DFT results

## (11-1) Au3LaGe surface (#8), top layer Au, then La
r²SCAN results
workfunction: 4.09 eV

## B2 ScMg (Pm-3m), (110) surface, ending in ScMg over ScMg
r²SCAN results
workfunction: 3.86 eV